DFT results

CdSiN2 (I-42d), +1.2% biaxial strain in the (001) plane by r2SCAN -> electron band mass 0.32 m_0
Mg4SnS2Se3 (R-3m) by PBEsol -> cell volume per atom 20.4 A^3/atom
tetragonal La2AsN (No. 123) by r2SCAN -> unit cell dimension a 4.113 Å, c 5.837 Å, D_calc 6.168 g/cm3, ⟨dNN⟩ 2.908 Å, shortest bond length from La to its first coordination sphere 2.908 Å, largest La–ligand distance in the first coordination shell 2.919 Å
triclinic K2H4CoS2O10 (No. 2) by LDA+U -> highest spin magnetic moment among all atomic sites 2.647 μB